Computed values

As measured, unstrained PbCl2 (orthorhombic, Pnma) has a band gap of 4.86 eV (5 K, from n=1 and n=2 excitons, assumed hydrogenic, exciton series). Calculations on orthorhombic lead chloride (+1.5% shear strain between [010] and [100]) with PBEsol yield a calculated band gap of 3.69 eV.
With SOGGA11, we obtain for SnSb2O6 (C2/c) (-2.4% biaxial strain in the (001) plane) an energy relative to the unstrained cell of 11.21 meV/atom and a mean in-plane stress, positive in tension of -5.264 GPa.
With r²SCAN, we obtain for NiPt3O8 (P-3m1) (+2.25% biaxial strain in the (0001) plane, other dimensions held) a hole mass (harmonic mean over directions) of 2.705 m_e.
Calculations on MgLa$_{2}$ZrO$_{6}$ (R-3) with r²SCAN yield a volume of 13.2 Å³ per atom.
With WC, we obtain for Ba$_{2}$GeF$_{8}$ (C2/m) a calculated smallest direct gap of 5.184 eV.
With HSE06+D3, we obtain for Ge2H8N2 (P21/c) a mean distance from the Ge site to its 2 nearest neighbours of 1.530 Å.
Calculations on MgCu$_{7}$S$_{5}$Se$_{3}$ (P3m1) (+0.5% biaxial strain in the (0001) plane) with PBEsol yield a volume of 18.6 Å³ per atom.
With PBEsol, we obtain for Co$_{6}$Zn$_{3}$Al$_{2}$Ga (Cmmm) (on the lattice of Ir6Zn3Al2Ga) a density of states within about 0.4 eV of the Fermi level of 1.267 states/eV per atom.
Calculations on cubic perovskite cesium magnesium fluoride (started as P4/mbm) with r2SCAN+D3(BJ)-ATM yield a volume of 14.6 Å³ per atom.
Calculations on BaRuO$_{4}$ (I4$_{1}$/a) (on the lattice of CaRuO4) with HSE06 yield a net moment of 0.33 μB per atom.
With PET-OMat-S (machine-learned potential), we obtain for Ti$_{2}$Nb$_{3}$Co$_{5}$ (P4/mmm) a volume of 13.7 Å³ per atom.
With PBEsol, we obtain for TiCoPtAl (Pmma) a density of states within about 0.2 eV of the Fermi level of 0.651 states/eV per atom.
With r²SCAN, we obtain for cubic Ba2HfNbO6 (Fm-3m) a density of states within about 0.2 eV of the Fermi level of 0.237 states/eV per atom.
Calculations on PtPd$_{2}$Zn$_{6}$ (C2/m) with MACE-MPA-0 (machine-learned potential) yield an energy of formation of -0.42 eV per atom.
With HSE06, we obtain for Zr$_{5}$Ru$_{4}$In (P4/mmm) (-2.4% uniaxial strain along [100]) a uniaxial stress, positive in tension of -4.994 GPa.
Calculations on Hg$_{3}$ZnSTe$_{3}$ (R3m) with LDA yield a calculated band gap of 0.00 eV.
With PBEsol, we obtain for Li10SnP2S12 (P42mc) a volume of 19.2 Å³ per atom.
Calculations on PtAuAg$_{2}$ (R-3m) (+1.2% uniaxial strain along [0001]) with PBEsol (remark: doubtful) yield an energy relative to the unstrained cell of 1.142 meV/atom.
With MACE-MPA-0 (machine-learned potential), we obtain for ReW2S6 (Cm) (remark: doubtful: it includes the strain energy of another functional's geometry) an energy of formation of -0.68 eV per atom.
Calculations on TaW$_{5}$Cr (Fmm2) with HSE06 yield an energy of formation of 0.17 eV per atom.
Calculations on Pt$_{3}$SSe$_{5}$ (Cm) with r2SCAN+rVV10 yield a volume of 21.0 Å³ per atom.
Calculations on VRuCoGa (F-43m) with r²SCAN yield a density of 9.182 g/cm³, a mean distance to the nearest neighbour of 2.545 Å, a lattice constant a of 5.877 Å and a mean distance from the Ru site to its 8 nearest neighbours of 2.545 Å.
Calculations on Pd3SeS5 (R3) (-2% biaxial strain in the (0001) plane) with r2SCAN+D3(BJ) yield a density of states within about 0.2 eV of the Fermi level of 0.238 states/eV per atom, an energy relative to the unstrained cell of 7.488 meV/atom and a mean in-plane stress, positive in tension of -3.354 GPa.
Calculations on CdHg$_{3}$S$_{4}$ (Pc) with r²SCAN yield an energy of formation of -0.34 eV per atom.